First-principles data

crystal; case; theory; remark; result
polar orthorhombic Hf0.5Zr0.5O2 (space group Pca2_1) with 12.5% of the cations replaced by Lu and 12.5% by Nb; no applied stress, one SQS realization with cell contents Hf12Zr12Lu4Nb4O64; r2SCAN+rVV10; -; "cell volume normalized per cation site 33.58 Å^3; average anion off-centring along the polar direction, relative to the fluorite sites 0.288 angstrom"
In2O3 in the amorphous phase; "O atom (bonded to 3 In; to 4 In without the defect; 3.90 Å from the defect) at an O vacancy (charge +2; the missing O was bonded to 4 In; nearest metals In at 2.1 Å, In at 2.2 Å, In at 2.3 Å, In at 2.7 Å and In at 3.5 Å)"; HSE06 on r2SCAN geometries; "such values missed their lab check; a learned potential made the glass; the structure isn't a minimum in HSE06; includes a lasting rearrangement of the glass"; ¹⁷O quadrupole coupling constant (C_Q) -2.19 MHz
a-InGaO (In:Ga = 1:1); Ga atom (bonded to 4 O at 1.80 to 1.88 Å), quenched structure 4, no defects; LAK on r2SCAN geometries; "such values missed their lab check; a learned potential made the glass"; C_Q(⁷¹Ga) 8.2 MHz
gas-phase reaction MoEt6 + H2O → MoEt5(OH) + C2H6; -; r2SCAN-D4//PBE0-D3(BJ); not checked against measurements; reaction enthalpy at 298 K -139.1 kJ/mol